{"compound": "Rb1 Sc1 Se2", "space_group": "P63/mmc, no. 194", "method": "r2SCAN+rVV10", "E_f [eV per atom]": -1.9}
{"compound": "Au1 Ba1 P1 Rh1", "space_group": "P4/nmm, no. 129", "method": "r²SCAN", "E_f [eV per atom]": -0.9}
{"compound": "Ga1 Sn4 Te5", "space_group": "Immm, no. 71", "method": "r2SCAN+rVV10", "E_f [eV per atom]": -0.3}
{"compound": "Ce1 Cu2 F8 K1", "space_group": "I422, no. 97", "method": "r2SCAN+U", "E_f [eV per atom]": -2.9}
{"compound": "ordered Ni3Ge0.25Si0.75", "space_group": "P4/mmm, no. 123", "method": "r²SCAN", "E_f [eV per atom]": -0.4}
{"compound": "La2 Mg1 Rh4 Sb3", "space_group": "P-4m2, no. 115", "method": "r²SCAN", "E_f [eV per atom]": -0.9}
{"compound": "Rh1 Ti1", "space_group": "Cmcm, no. 63", "experiment": "Rh1 Ti1 (phase not stated): formation enthalpy = -143 kJ/mol, or -0.741 eV/atom (calorimetry at 1400 K, high-temperature mixing calorimetry)", "method": "r²SCAN", "E_f [eV per atom]": -0.8}
{"compound": "B2 Lu1 Rh3", "space_group": "P6/mmm, no. 191", "method": "r²SCAN", "E_f [eV per atom]": -0.8}
{"compound": "Na3CeV2Se6", "space_group": "C2/m", "method": "r²SCAN", "E_f [eV per atom]": -1.4}
{"compound": "In1 La4 O1 Sn1", "space_group": "Cmcm, no. 63", "method": "r²SCAN", "E_f [eV per atom]": -1.4}
{"compound": "ordered Rb1.5K0.5S", "space_group": "P-4m2, no. 115", "method": "r2SCAN+rVV10", "E_f [eV per atom]": -1.2}
{"compound": "CdGe(PO4)2", "space_group": "C2/m", "method": "r²SCAN", "E_f [eV per atom]": -2.1}
{"compound": "Co1 Ni1 V1", "space_group": "Cmcm, no. 63", "method": "r²SCAN", "E_f [eV per atom]": -0.1}
{"compound": "Mn6 O11 Sr1", "space_group": "Cmc21, no. 36", "method": "r2SCAN+U", "E_f [eV per atom]": -2.1}
{"compound": "Nb1 Se4 V1", "space_group": "P-6m2, no. 187", "method": "r2SCAN+rVV10", "E_f [eV per atom]": -0.9}
{"compound": "Hf1 Mn1 O8 Sb2", "space_group": "Cmmm, no. 65", "method": "r2SCAN+U", "E_f [eV per atom]": -2.3}
{"compound": "Hf4Ru3Cu", "space_group": "Pmmm", "method": "r²SCAN", "E_f [eV per atom]": -0.7}
{"compound": "Ag6 In1 Mg5", "space_group": "Immm, no. 71", "method": "r²SCAN", "E_f [eV per atom]": -0.2}
{"compound": "C2H5AgN2O5", "space_group": "P21/c", "method": "r2SCAN+rVV10", "E_f [eV per atom]": -0.5}
{"compound": "Cu1 Mg1 Rb1 Te2", "space_group": "Cmme, no. 67", "method": "r2SCAN+rVV10", "E_f [eV per atom]": -0.8}
{"compound": "YTeO4F", "space_group": "C2/m", "method": "r²SCAN", "E_f [eV per atom]": -2.3}
{"compound": "Lu3 O12 Y5", "space_group": "P1, no. 1", "method": "r²SCAN", "E_f [eV per atom]": -3.9}
{"compound": "Rh5Pt7", "space_group": "C2/m", "method": "r²SCAN", "E_f [eV per atom]": 0.0}
{"compound": "Mg4Ga2Bi", "space_group": "I-4m2", "method": "r²SCAN", "E_f [eV per atom]": -0.1}